First-principles data

Compound & Symmetry & Method & Result \\
\hline
magnesium indium aluminum oxide (Mg$_3$InAlO$_6$) & R3m & SevenNet-l3i5 (machine-learned potential) & elastic constant C44 50.69 GPa; Poisson's ratio (Hill average) 0.320; longitudinal speed of sound in a polycrystal 7.170 km/s; transverse speed of sound in a polycrystal 3.688 km/s; elastic Debye temperature 539.8 K \\
Sn3Ge3N8 & R3 & PET-OMat-S+D3(BJ) (machine-learned potential) & elastic constant C44 49.05 GPa; Poisson's ratio (Hill average) 0.309; Vickers hardness (empirical estimate) 7.958 GPa; longitudinal speed of sound in a polycrystal 5.566 km/s; transverse speed of sound in a polycrystal 2.928 km/s; elastic Debye temperature 412.1 K \\
barium indium tantalum oxide (Ba$_2$InTaO$_6$) & P4/mmm & PET-OMat-S (machine-learned potential) & elastic constant C44 72.22 GPa \\
ruthenium cobalt silicide (RuCoSi$_2$) & P4/mmm & PET-OMat-S (machine-learned potential) & elastic constant C44 87.90 GPa; Poisson's ratio (Hill average) 0.319; longitudinal speed of sound in a polycrystal 6.729 km/s; transverse speed of sound in a polycrystal 3.472 km/s; elastic Debye temperature 508.8 K \\